compound & system & functional & remark & result \\
\hline
CN on Al-terminated theta-CuAl$_2$(001) & surface cell area 1.46 nm² & rev-vdW-DF2 & not checked against measurements; the surface itself rearranges; at best metastable in rev-vdW-DF2; lies above a mixture of thinner and denser layers in rev-vdW-DF2; may be far too high, as forms that rebuild the surface were set aside & mean formation energy per adsorbate (11.6 per nm², against CH4(g), NH3(g) and H2(g)) 2.65 eV \\
a-HfO$_2$ (6.7 OH/nm²) & reaction Hf(NMe2)4 → HfC8H24N4(H)* (in which the surface's O-H bond parts, with what it took from the surface in brackets; Hf(NMe2)4 = tetrakis(dimethylamido)hafnium) at a full inhibitor layer of methanesulfonic acid (bound by MeSO3H + OH* → CH3SO3* + H2O; 4.2 per nm²), less one molecule per cell,, 1.19 nm² supercell & ωB97M-V//r²SCAN+rVV10 & not checked against measurements; one patch of a glass that a learned potential made; the reference layer relaxed to a lower form & reaction energy (from the separated reactants to the adsorbed products) -1.50 eV \\
SiO2 on the polar faces of GaN & Ga atom (bonded to 3 N at 1.87 to 1.89 Å; 0.0 Å from the defect's centre; 1.1 Å into the GaN from the interface at the Ga face (0001) of GaN) at a Ga dangling bond (backed by three N) (charge +1; 1.1 Å into the GaN from the interface at the Ga face (0001) of GaN) in a stack & r²SCAN ΔSCF on HSE06 geometries & atoms' shifts narrowly missed their lab check; one small model of the interface & core-level Ga 2p binding-energy shift (relative to the mean line inside the GaN without the defect) 1.33 eV \\
low-density amorphous InGaZnO$_4$ (4.75 g/cm³) & O atom (bonded to 1 In, 1 Ga and 2 Zn; 3.64 Å from the defect) at an O vacancy holding two H (charge 0; as two H on metals; the missing O was bonded to 2 In, 1 Ga and 1 Zn; nearest metals Zn at 2.0 Å, Ga at 2.4 Å, In at 2.5 Å, In at 2.5 Å and Ga at 3.3 Å) & r2SCAN meta-GGA & such values missed their lab check; a learned potential made the glass & quadrupole coupling C_Q of ¹⁷O -2.94 MHz; field-gradient asymmetry η 0.30 \\
the asymmetric 61.9° grain boundary (1 -5 5)/(-7 -1 1) (Σ17) in CsCl-type OsAl & - & r2SCAN meta-GGA & - & radius of the largest interstitial hole, to the nearest nucleus 2.27 Å \\
the reaction AlH2Cl* → AlH2* + Cl* on Al-terminated γ-TiAl(110) & - & rev-vdW-DF2 & - & Al-Cl distance in the transition state (breaking bond) 3.08 Å; magnitude of the transition state's imaginary frequency (rigid slab) 73 cm-1; net Bader charge on the adsorbate in the transition state -1.39 e; zero-point correction to the forward barrier -0.05 eV \\
a-SiO$_2$ (4.1 OH/nm²) & Cl atom (bonded to Al; accepting an H bond from O) of intact adsorbed AlMe2Cl, surface concentration Γ = 0.69 nm⁻² & r²SCAN ΔSCF on r²SCAN+rVV10 geometries & its lab check passed, but had no case like this; one small patch, and a learned potential made the glass; the surface is metastable, as it has a lower form & core-level Cl 2p3/2 binding energy (from the vacuum level of the adsorbate-free surface, calibrated to one measured line) 204.29 eV \\
amorphous ternary oxide containing gallium and zinc in a mole ratio of 1 to 2 & Ga atom (bonded to 4 O; 3.49 Å from the defect) at an O vacancy holding one H (charge +1; as H on metal; the missing O was bonded to 1 Ga and 3 Zn; nearest metals Ga at 1.8 Å, Zn at 1.9 Å, Zn at 2.4 Å, Zn at 3.0 Å and Zn at 3.2 Å) & r2SCAN meta-GGA & such values missed their lab check; a learned potential made the glass & quadrupole coupling C_Q of ⁷¹Ga 21.1 MHz; field-gradient asymmetry η 0.71 \\